DFT results

compound  case  functional  remark  mean optical permittivity
Pb-doped m-Hf₀.₅Zr₀.₅O₂ (P21/c), 6.25 cat% Pb, with 3.12% compensating O vacancies  unstressed, disorder represented by a single Hf₁₅Zr₁₅Pb₂O₆₂ quasirandom cell  r²SCAN+rVV10  not checked against measurements  4.90
tetragonal (P42/nmc) Hf0.5Zr0.5O2 with Gd on 12.5% of the cation sites, Ti on 6.25% of the cation sites and compensating vacancies on 3.12% of the O sites  stress-free, one quasi-random Hf13Zr13Gd4Ti2O62 cell  DFT-LDA  not checked against measurements; the tetragonal cell is distorted, and is tetragonal only on average  5.30
tetragonal (P42/nmc) HfO2 with La on 12.5% of the cation sites, Ge on 6.25% of the cation sites and compensating vacancies on 3.12% of the O sites  stress-free, one quasi-random Hf26La4Ge2O62 cell  DFT (PBEsol)  not checked against measurements; the tetragonal cell is distorted, and is tetragonal only on average  5.03
Zr:HfO₂ (monoclinic P21/c, 25% cation substitution, adjacent cation planes ⊥ polar-phase a axis filled in sequence)  relaxed lattice, Hf₂₄Zr₈O₆₄ simulation cell  r²SCAN+rVV10  not checked against measurements  4.66
monoclinic (P21/c) HfO2 with Sn on 6.25% of the cation sites  stress-free, one quasi-random Hf30Sn2O64 cell  HSE06 hybrid DFT  not checked against measurements  4.26
monoclinic P21/c ZrO₂ co-doped with Al (6.25%) and Ta (6.25%) on the cation sublattice  unstressed, disorder represented by a single Zr₂₈Al₂Ta₂O₆₄ quasirandom cell  r²SCAN+rVV10  not checked against measurements  4.84
polar Pca2₁ HfO₂ with cation-site V and anion-site N fractions of 6.25% and 3.12% respectively  unstressed, disorder represented by a single Hf₃₀V₂O₆₂N₂ quasirandom cell  r²SCAN+rVV10  not checked against measurements  4.95
tetragonal (P42/nmc) ZrO2 with La on 6.25% of the cation sites and V on 6.25% of the cation sites  stress-free, one quasi-random Zr28La2V2O64 cell  r²SCAN+rVV10  not checked against measurements  5.14
t-HfO₂:Cd (P42/nmc) with 6.25% Cd on the cation sublattice and 3.12% charge-compensating V_O on the O sublattice  unstressed, disorder represented by a single Hf₃₀Cd₂O₆₂ quasirandom cell  DFT-LDA  not checked against measurements; the tetragonal cell is distorted, and is tetragonal only on average  5.13
m-HfO₂ (space group P21/c) with substitutional Y at 3.12% and Sc at 3.12% of cation sites plus charge-compensating vacancies at 1.56% of O sites  unstressed, disorder represented by a single Hf₃₀YScO₆₃ quasirandom cell  r²SCAN+rVV10  not checked against measurements  4.53
monoclinic P21/c HfO₂ co-doped with Lu (3.12%) and Ta (3.12%) on the cation sublattice  unstressed, disorder represented by a single Hf₃₀LuTaO₆₄ quasirandom cell  HSE06 hybrid DFT  not checked against measurements  4.28
tetragonal (P42/nmc) HfO2 with Si on 6.25% of the cation sites  clamped to the polar phase's (111) plane at +1% biaxial strain, in its own lowest orientation, one quasi-random Hf30Si2O64 cell  r2SCAN meta-GGA  not checked against measurements; the tetragonal cell is distorted, and is tetragonal only on average  4.59
tetragonal (P42/nmc) ZrO₂ doped with 12.5 cation% Si clustered on neighboring cation sites  relaxed lattice, Zr₂₈Si₄O₆₄ simulation cell  r²SCAN+rVV10  not checked against measurements; the tetragonal cell is distorted, and is tetragonal only on average  4.89
tetragonal (P42/nmc) HfO2 with Mo on 12.5% of the cation sites and compensating vacancies on 6.25% of the cation sites  stress-free, one quasi-random Hf26Mo4O64 cell  r²SCAN+rVV10  not checked against measurements; the tetragonal cell is distorted, and is tetragonal only on average  4.99
monoclinic (P21/c) Hf₀.₅Zr₀.₅O₂ with Ta on 3.12% of cation sites and N on 1.56% of anion sites  unstressed, disorder represented by a single Zr₁₆Hf₁₅TaO₆₃N quasirandom cell  r2SCAN meta-GGA  not checked against measurements  4.78
tetragonal polymorph of HfO₂ (P42/nmc) with 6.25% of its cation sites taken by La and 3.12% by Mo  unstressed, disorder represented by a single Hf₂₉La₂MoO₆₄ quasirandom cell  DFT (PBEsol)  not checked against measurements; the tetragonal cell is distorted, and is tetragonal only on average  5.27